amorphous Al<sub>2</sub>O<sub>3</sub> surface with an OH density of 7.2 nm⁻², full inhibitor layer of methanesulfonic acid (bound by MeSO3H + OH* → CH3SO3* + H2O), 1.11 nm² cell, 3.6 molecules per nm² by r2SCAN+rVV10 (remark: one patch of a glass that a learned potential made; the slab has a lower form) → mean length of the O-Al bonds to the surface 1.83 Å, mean Bader charge of a molecule's largest adsorbed fragment -0.87 e, change in the cell's dipole moment from the uninhibited surface (positive if its positive end points outward) -0.02 e Å